Simulation summary

compound, space group, system, method, remark, result
YIrAgAl5, C2/m, "+2% uniaxial strain along [010], other dimensions held", DFT (r2SCAN), -, DOS within ~0.4 eV of E_F 0.316 states/eV per atom; E_strained − E_unstrained 3.871 meV atom⁻¹; axial stress under uniaxial loading (tensile positive) 3.229 GPa
AgGaSO, P1, P1 order with 55% unlike pairs, hybrid DFT (HSE06), doubtful: a label or description may not fit the structure that was computed, calculated bandgap 1.83 eV